Computed values

clean Cu(111) vs. amorphous HfO2 with 6.7 OH/nm², initial uptake of HfCl4 after the inhibitor trimethoxy(propyl)silane (100 Pa; a layer with a one-molecule gap in each cell wherever it stays), precursor at 10 Pa; transition-state theory on optB88-vdW//r2SCAN+rVV10 (no better than guessing on published processes) (remark: r2SCAN+rVV10 missed its lab check on sticking probabilities; first steps on ideal surfaces, not a film's selectivity; one patch of a glass that a learned potential made; the limits are for a further step that takes 1 s or no time; this approach missed its lab check on selectivity); lower limit of log_10[R_uptake(Cu(111))/R_uptake(HfO2)] at 150 °C -8.1; upper bound on log10 of the uptake-rate ratio, Cu(111) to HfO2, at 150 °C 0.0